DFT results

SevenNet-l3i5 (machine-learned potential) run on ZrHf4Co (P4/mmm, no. 123) finished: lowest zone-center optical phonon frequency (negative if imaginary) = 27.82 cm^-1
PET-OMat-S+D3(BJ) (machine-learned potential) run on Ti2Sn3S6Se4 (P3m1, no. 156) finished: lowest zone-center optical phonon frequency (negative if imaginary) = 15.73 cm^-1
PBEsol run on PbFI, sheet, +2% uniaxial strain in its plane, at right angles to a shortest lattice vector, other dimensions held finished: lowest zone-center optical phonon frequency (negative if imaginary) = 35.80 cm^-1
HSE06 run on NaRuS2 (P-3m1, no. 164) finished: lowest zone-center optical phonon frequency (negative if imaginary) = -171.4 cm^-1
rVV10 run on C6H6N2O2 (Pna21, no. 33), at 4 GPa finished: lowest zone-center optical phonon frequency (negative if imaginary) = 30.19 cm^-1
PET-OMat-S (machine-learned potential) run on Cd4Zn4Se7Te (Pmm2, no. 25) finished: lowest zone-center optical phonon frequency (negative if imaginary) = 37.91 cm^-1
MACE-MPA-0 (machine-learned potential) run on TaMn4PtC2 (Immm) finished: lowest zone-center optical phonon frequency (negative if imaginary) = 48.12 cm^-1
HSE06 run on Pt7Ag (Fm-3m, no. 225) finished: lowest zone-center optical phonon frequency (negative if imaginary) = 86.99 cm^-1
PBEsol run on WMnFeGa (F-43m, no. 216) finished: lowest zone-center optical phonon frequency (negative if imaginary) = 164.3 cm^-1
EAM (force field) run on MoFe4Au (F-43m) finished: lowest zone-center optical phonon frequency (negative if imaginary) = 108.4 cm^-1
r2SCAN run on SnGe (P63mc) finished: lowest zone-center optical phonon frequency (negative if imaginary) = 44.66 cm^-1
PET-OMat-S (machine-learned potential) run on SrLi2Y3S6 (C2/m, no. 12) finished: lowest zone-center optical phonon frequency (negative if imaginary) = 65.91 cm^-1
rVV10 run on C3H3IN2O3 (P21/m, no. 11) finished: lowest zone-center optical phonon frequency (negative if imaginary) = 35.46 cm^-1
PBEsol run on alpha-beryllium oxide finished: lowest zone-center optical phonon frequency (negative if imaginary) = 323.7 cm^-1, mean high-frequency relative permittivity = 3.124, direction-averaged n(0) = 1.767, n_e − n_o = 0.019 [experimental value: electronic permittivity = 2.95 (wurtzite), refractive index = 1.719 (hexagonal, 293 K), size of the birefringence = 0.015 (bromellite, at 589 nm)]
PET-OMat-S (machine-learned potential) run on TaMoCo3Ni3 (Amm2, no. 38) finished: lowest zone-center optical phonon frequency (negative if imaginary) = 109.2 cm^-1
r²SCAN+D3(BJ) run on LuSbO4 (I41/a, no. 88) finished: lowest zone-center optical phonon frequency (negative if imaginary) = 61.63 cm^-1, mean high-frequency relative permittivity = 4.241, direction-averaged n(0) = 2.059, n_e − n_o = -0.046
Stillinger-Weber (force field) run on Cd2Zn5S7 (R3m) finished: lowest zone-center optical phonon frequency (negative if imaginary) = 33.48 cm^-1
PET-MAD-S 1.6 (machine-learned potential) run on MgCu2GeSe4 (I-42m, no. 121) finished: lowest zone-center optical phonon frequency (negative if imaginary) = 57.72 cm^-1
PBEsol run on CrRu2MgZn (Pmmn, no. 59) finished: lowest zone-center optical phonon frequency (negative if imaginary) = -75.52 cm^-1
PET-OMAD-S (machine-learned potential) run on ZrAuSn (P-6m2) finished: lowest zone-center optical phonon frequency (negative if imaginary) = 39.39 cm^-1
PET-OMat-S (machine-learned potential) run on AuCu2In2 (I4mm) finished: lowest zone-center optical phonon frequency (negative if imaginary) = 30.92 cm^-1
r2SCAN run on TiPt4Cu (F-43m, no. 216) finished: lowest zone-center optical phonon frequency (negative if imaginary) = -75.94 cm^-1
BEEF-vdW run on BiInOS2 (P4/nmm, no. 129) finished: lowest zone-center optical phonon frequency (negative if imaginary) = -49.51 cm^-1
PBEsol run on KNaTa2O6 (Amm2), +3% biaxial strain in the (100) plane, other dimensions held finished: lowest zone-center optical phonon frequency (negative if imaginary) = 62.60 cm^-1, mean high-frequency relative permittivity = 4.903, direction-averaged n(0) = 2.214
SevenNet-l3i5 (machine-learned potential) run on Co4AuGa5 (P4/mmm, no. 123) finished: lowest zone-center optical phonon frequency (negative if imaginary) = -30.18 cm^-1
PBEsol run on AgMnTiS4 (Imma, no. 74) finished: lowest zone-center optical phonon frequency (negative if imaginary) = 61.01 cm^-1
PET-OMat-S (machine-learned potential) run on hexagonal close-packed nickel finished: lowest zone-center optical phonon frequency (negative if imaginary) = 130.8 cm^-1
PBEsol run on ScCuAl4Ge2 (R-3m, no. 166) finished: lowest zone-center optical phonon frequency (negative if imaginary) = 83.04 cm^-1
r2SCAN run on TlIH6 (R-3m) finished: lowest zone-center optical phonon frequency (negative if imaginary) = -1748 cm^-1
MACE-MPA-0 (machine-learned potential) run on NaBa2Fe2N3 (C2/c) finished: lowest zone-center optical phonon frequency (negative if imaginary) = 60.13 cm^-1
BLYP run on AlB2-type tantalum diboride finished: lowest zone-center optical phonon frequency (negative if imaginary) = 352.1 cm^-1
SevenNet-l3i5 (machine-learned potential) run on Hf2PdO (Cmcm) finished: lowest zone-center optical phonon frequency (negative if imaginary) = 34.91 cm^-1